DFT results

Nd-doped monoclinic Hf<sub>0.5</sub>Zr<sub>0.5</sub>O<sub>2</sub> (P21/c) with Nd on 12.5% of cation sites and charge-compensating vacancies on 3.12% of O sites (stress-free, Hf<sub>14</sub>Zr<sub>14</sub>Nd<sub>4</sub>O<sub>62</sub> SQS supercell, one configuration) was studied in HSE06 on r²SCAN+rVV10 geometries (remark: not checked against measurements), where its energy relative to the polar Pca21 phase equals -31.5 meV per formula unit.
(Gd,Nb)-codoped HfO<sub>2</sub> in the non-polar Pbcn phase, with Gd on 3.12% and Nb on 3.12% of cation sites (stress-free, Hf<sub>30</sub>GdNbO<sub>64</sub> SQS supercell, one configuration) was studied in r2SCAN meta-GGA (remark: not checked against measurements), where its energy relative to the polar Pca21 phase equals 18.8 meV per formula unit.
Within GGA-PBEsol, antipolar orthorhombic (Pbca) ZrO2 with Ce on 25% of the cation sites (stress-free, one quasi-random Zr24Ce8O64 cell) (remark: not checked against measurements; the polar phase is strongly distorted) is found to have an energy relative to the polar Pca21 phase of 6.6 meV per formula unit.
Fe-doped monoclinic HfO<sub>2</sub> (P21/c) with Fe on 18.8% of cation sites and charge-compensating vacancies on 4.69% of O sites (stress-free, Hf<sub>26</sub>Fe<sub>6</sub>O<sub>61</sub> SQS supercell, one configuration) was studied in GGA-PBEsol (remark: not checked against measurements), where its energy relative to the polar Pca21 phase equals -67.7 meV per formula unit.
6.25 cat% La-doped t-ZrO<sub>2</sub> (P42/nmc) with charge-compensating vacancies on 1.56% of the oxygen sites and dopants filling, one after another, neighboring cation layers normal to the polar-phase b axis (fully relaxed Zr<sub>30</sub>La<sub>2</sub>O<sub>63</sub> supercell) was studied in HSE06 on r²SCAN+rVV10 geometries (remark: the same calculation in r2SCAN+rVV10 missed its lab check), where its energy relative to the polar Pca21 phase equals 11.5 meV per formula unit.
the tetragonal (P42/nmc) phase of HfO<sub>2</sub> doped with Y on 6.25% of cation sites, with 1.56% of the O sites vacant for charge compensation (stress-free, Hf<sub>30</sub>Y<sub>2</sub>O<sub>63</sub> SQS supercell, one configuration) was studied in r²SCAN+rVV10 (remark: this method missed its lab check), where its energy relative to the polar Pca21 phase equals 40.8 meV per formula unit.
Within HSE06 on r²SCAN+rVV10 geometries, non-polar orthorhombic (Pbcn) HfO2 with Al on 12.5% of the cation sites and compensating vacancies on 3.12% of the O sites, with the dopants clustered on neighbouring sites (fully relaxed Hf<sub>28</sub>Al<sub>4</sub>O<sub>62</sub> supercell) (remark: not checked against measurements) is found to have an energy relative to the polar Pca21 phase of -14.5 meV per formula unit.
Within HSE06 on r²SCAN+rVV10 geometries, tetragonal (P42/nmc) Hf0.5Zr0.5O2 with Ga on 18.8% of the cation sites and compensating vacancies on 4.69% of the O sites (stress-free, one quasi-random Hf13Zr13Ga6O61 cell) (remark: the same calculation in r2SCAN+rVV10 missed its lab check; the tetragonal cell is distorted, and is tetragonal only on average) is found to have an energy relative to the polar Pca21 phase of -59.7 meV per formula unit.
Within r²SCAN+rVV10, the nonpolar Pbcn phase of Hf<sub>0.5</sub>Zr<sub>0.5</sub>O<sub>2</sub> with 6.25% cation-site V and 3.12% anion-site N substitution (stress-free, Hf<sub>15</sub>Zr<sub>15</sub>V<sub>2</sub>O<sub>62</sub>N<sub>2</sub> SQS supercell, one configuration) (remark: not checked against measurements) is found to have an energy relative to the polar Pca21 phase of 60.6 meV per formula unit.
antipolar orthorhombic (Pbca) ZrO2 with Ga on 3.12% of the cation sites, Sc on 3.12% of the cation sites and compensating vacancies on 1.56% of the O sites (stress-free, one quasi-random Zr30GaScO63 cell) was studied in r²SCAN+rVV10 (remark: not checked against measurements), where its energy relative to the polar Pca21 phase equals -7.4 meV per formula unit.
(Gd, Ta):ZrO<sub>2</sub>, antipolar orthorhombic Pbca, Gd/(all cations) = 6.25%, Ta/(all cations) = 6.25% (stress-free, Zr<sub>28</sub>Gd<sub>2</sub>Ta<sub>2</sub>O<sub>64</sub> SQS supercell, one configuration) was studied in DFT-LDA (remark: not checked against measurements), where its energy relative to the polar Pca21 phase equals -13.9 meV per formula unit.
P42/nmc-phase HfO<sub>2</sub> with 6.25% Sn cation substitution and uncompensated vacancies on 3.12% of the O sites (stress-free, Hf<sub>30</sub>Sn<sub>2</sub>O<sub>62</sub> SQS supercell, one configuration) was studied in GGA-PBEsol (remark: the same calculation in r2SCAN+rVV10 missed its lab check), where its energy relative to the polar Pca21 phase equals 44.1 meV per formula unit.
Within r2SCAN meta-GGA, antipolar orthorhombic (Pbca) Hf0.5Zr0.5O2 with Gd on 6.25% of the cation sites, Ge on 3.12% of the cation sites and compensating vacancies on 1.56% of the O sites (stress-free, one quasi-random Zr15Hf14Gd2GeO63 cell) (remark: not checked against measurements) is found to have an energy relative to the polar Pca21 phase of -5.8 meV per formula unit.
Within GGA-PBEsol, P21/c HfO<sub>2</sub> with 3.12% of the cations replaced by Sn (stress-free, Hf<sub>31</sub>SnO<sub>64</sub> SQS supercell, one configuration) (remark: not checked against measurements) is found to have an energy relative to the polar Pca21 phase of -58.1 meV per formula unit.